Calculations on a free-standing (001) slab of antipolar orthorhombic (Pbca) HfO2 with 6 cation layers (indexed on a 10.0 × 5.2 × 5.0 Å cell, bare, doped with 2 Gd for Hf and 1 O vacancy per 52 Å² cell, dopants in the outermost cation layer) with r2SCAN on r2SCAN+rVV10 geometries (remark: not checked against measurements) yield a solution energy (taking up bixbyite Gd2O3 and giving off monoclinic HfO2) of -0.287 eV per Gd and a change on doping in the vacuum-level step (face near the dopants minus far face) of -1.78 eV.
Calculations on a free-standing (010) film of 6 cation layers cut from polar orthorhombic (Pca21) ZrO2 (polar axis c, 2×1 cell, bare, doped with 2 Gd for Zr and 1 O vacancy per 54 Å² cell, dopants in the outermost cation layer) with LDA on r2SCAN+rVV10 geometries (remark: not checked against measurements) yield a solution energy (taking up bixbyite Gd2O3 and giving off monoclinic ZrO2) of -0.221 eV per Gd and a change on doping in the vacuum-level step (face near the dopants minus far face) of -1.50 eV.